Computed values

rev-vdW-DF2//r2SCAN+rVV10 predicts that the reaction [C2H3O2]* + HfCp(NMe2)3 → NMe2* + [C2H3O2]Hf(C5H5)(NMe2)2 (HfCp(NMe2)3 = (cyclopentadienyl)tris(dimethylamido)hafnium) at a full inhibitor layer of acetic acid (bound by AcOH + OH* → C2H3O2* + H2O; 3.4 per nm²), less one molecule per cell, on OH-terminated amorphous SiO$_{2}$ (4.1 OH nm⁻²) (simulation cell cross-section 1.45 nm²) (remark: not checked against measurements; an unconfirmed saddle; one patch of a glass that a learned potential made; the slab has a lower form) has a transition-state energy (relative to the separated reactants) of 0.31 eV and an activation barrier (from the adsorbed state) of 1.11 eV.